According to GGA-PBEsol, a neutral vacancy on the germanium sublattice in trigonal SrMgZn2Ge2 (P-3m1, no. 164) (24-site supercell) has an average outward displacement of the defect's nearest neighbors of -0.149 Å and a maximum change in position of a host atom of 0.775 Å.

According to GGA-PBEsol, a neutral Ir-on-Mn antisite in Mg2MnIr5B2 (P4/mbm) (40-atom cell) (remark: not the ground state) has an average outward displacement of the defect's nearest neighbors of 0.044 Å and a maximum change in position of a host atom of 0.050 Å.